DFT-r2SCAN predicts that an additional B atom in a-WSi₂ (in one cell, at the highest saddle of the easiest endless path, with nearby atoms Si 1.96, W 2.08, W 2.13, W 2.18 Å away) (remark: a learned potential made the glass) has an imaginary frequency of B with host atoms frozen, lowest of three modes of 205 1/cm, a vibrational wavenumber of B in the frozen host (intermediate of three modes) of 628 1/cm and a wavenumber of the highest of three localised boron modes in a rigid host of 799 1/cm.